| Crystal | Space group | System | Method | Result |
|---|---|---|---|---|
| Ni3 Ru5 | Pmm2, orthorhombic | -2.4% biaxial strain in the (001) plane | PBEsol | theoretical band-gap energy 0.00 eV |
| Hf2 S1 Se1 Si2 | P4mm, tetragonal | - | rev-vdW-DF2 | formation energy from the elements -1.14 eV/atom |